Formula & Symmetry & System & Theory & Remark & Result \\
\hline
LiCaH$_3$ & I4/mcm, No. 140 & - & r2SCAN & - & crystal density 1.72 g/cc; ΔE vs. competing phases 26 meV per atom; E$_{coh}$ 2.70 eV atom⁻¹ \\
SrLaCuO4 & I4mm & - & r2SCAN & - & crystal density 6.41 g/cc; E$_{coh}$ 5.50 eV atom⁻¹ \\
GaNi$_{4}$Tb & F$\bar{4}$3m & - & r2SCAN & - & crystal density 9.55 g/cc; ΔE vs. competing phases 97 meV per atom; total density of states (TDOS) at E$_F$ 0.70 per eV per atom \\
LuIrSi (001) surface & Pnma, No. 62 & - & r2SCAN & - & surface energy σ 1.99 J m-2 \\
KPt3 & Pm-3m & no spin & r2SCAN+rVV10 & - & crystal density 15.13 g/cc; E$_{coh}$ 4.44 eV atom⁻¹; total density of states (TDOS) at E$_F$ 0.765 per eV per atom \\
Er$_2$ScNi$_2$ & P4/mbm, No. 127 & - & r2SCAN & 4f moments left out & total magnetic moment per atom 0.00 μB/atom \\
CoB (cobalt monoboride) & Cmcm, No. 63 & (111) facet, spin polarisation off & r2SCAN & - & surface energy σ 2.27 J m-2 \\
ThTiSb & I4/mmm & no spin & r2SCAN+rVV10 & - & volume 25.0 Å³ per atom \\